Calculated properties

r2SCAN gives Ba3ZnNb2O9 [P-3m1] a mass per unit volume of 6.50 g cm⁻³, a ΔE vs. competing phases of -24 meV atom⁻¹ and a cohesive energy of 6.08 eV atom⁻¹. Experimentally, Ba3ZnNb2O9 (P-3m1) has a density of 6.511 g/cm³ (1:2 ordered hexagonal perovskite, theoretical density from lattice parameters).
r2SCAN gives half-Heusler BiPdY a mass per unit volume of 8.99 g cm⁻³, a ΔE vs. competing phases of -144 meV atom⁻¹ and a cohesive energy of 4.55 eV atom⁻¹.
r2SCAN gives rock-salt MgSe [Fm-3m] a mass per unit volume of 4.18 g cm⁻³, a ΔE vs. competing phases of 11 meV atom⁻¹ and a cohesive energy of 3.58 eV atom⁻¹. As measured, it has a density of 4.27 g/cm³ (halite type). As measured, MgSe (phase not stated) has a cohesive energy of 662 kJ/mol (heats of formation).
r2SCAN predicts that tetragonal Zr2Ge [I4/mcm, #140] has a mass per unit volume of 7.05 g cm⁻³, a ΔE vs. competing phases of -25 meV atom⁻¹, a cohesive energy of 5.89 eV atom⁻¹ and a D(EF) of 0.46 per eV per atom.
r2SCAN predicts that rock-salt SrO [Fm-3m] has a mass per unit volume of 5.01 g cm⁻³, a ΔE vs. competing phases of -830 meV atom⁻¹ and a cohesive energy of 5.29 eV atom⁻¹. When it is measured, the density is 5.1 g/cm³ (rock-salt) and the cohesive energy is 247 kcal/mol, or 5.36 eV per atom (298 K).
r2SCAN gives hexagonal Y4GeN3 [P63/mmc, #194] a mass per unit volume of 5.78 g cm⁻³, a ΔE vs. competing phases of 75 meV atom⁻¹, a cohesive energy of 5.98 eV atom⁻¹ and a D(EF) of 0.14 per eV per atom.
r2SCAN+rVV10 predicts that Ag2GeTe3 [Imm2] has a mass per unit volume of 6.03 g cm⁻³, a ΔE vs. competing phases of 21 meV atom⁻¹, a cohesive energy of 3.03 eV atom⁻¹ and a D(EF) of 0.17 per eV per atom.
r2SCAN+rVV10 gives ZB GaAs a mass per unit volume of 5.34 g cm⁻³, a ΔE vs. competing phases of -441 meV atom⁻¹ and a cohesive energy of 3.49 eV atom⁻¹. As measured, GaAs (F-43m) has a density of 5.3169 g/cm³ (single crystal, 298 K) and a cohesive energy of 3.26 eV per atom (bulk 3D crystal).
r2SCAN predicts that CuGa3P2Se2 [P-4m2] has a mass per unit volume of 4.87 g cm⁻³, a ΔE vs. competing phases of 8 meV atom⁻¹ and a cohesive energy of 3.57 eV atom⁻¹.
r2SCAN predicts that tetragonal In2Sc5Si [I4/mcm, #140] has a mass per unit volume of 4.60 g cm⁻³, a ΔE vs. competing phases of 29 meV atom⁻¹, a cohesive energy of 4.27 eV atom⁻¹ and a D(EF) of 0.86 per eV per atom.
r2SCAN gives D03 Fe3Ge a mass per unit volume of 8.38 g cm⁻³, a ΔE vs. competing phases of 65 meV atom⁻¹, a cohesive energy of 4.48 eV atom⁻¹ and a D(EF) of 0.71 per eV per atom.
r2SCAN predicts that hexagonal Ti4GeN3 [P63/mmc, #194] has a mass per unit volume of 5.73 g cm⁻³, a ΔE vs. competing phases of 10 meV atom⁻¹, a cohesive energy of 6.24 eV atom⁻¹ and a D(EF) of 0.45 per eV per atom.
r2SCAN predicts that orthorhombic Ni2Co [Cmcm, #63] has a mass per unit volume of 9.21 g cm⁻³, a ΔE vs. competing phases of 14 meV atom⁻¹, a cohesive energy of 4.68 eV atom⁻¹ and a D(EF) of 0.88 per eV per atom.
r2SCAN predicts that La4Mg [I4/mmm] has a mass per unit volume of 5.38 g cm⁻³, a ΔE vs. competing phases of -14 meV atom⁻¹, a cohesive energy of 3.55 eV atom⁻¹ and a D(EF) of 0.90 per eV per atom.
r2SCAN gives tetragonal In5Tl3Se8 [P422, #89] a mass per unit volume of 6.57 g cm⁻³, a ΔE vs. competing phases of 29 meV atom⁻¹ and a cohesive energy of 3.05 eV atom⁻¹.
r2SCAN predicts that tetragonal GaCo4Mn3 [I4/mmm, #139] has a mass per unit volume of 8.54 g cm⁻³, a ΔE vs. competing phases of 44 meV atom⁻¹, a cohesive energy of 4.08 eV atom⁻¹ and a D(EF) of 0.62 per eV per atom.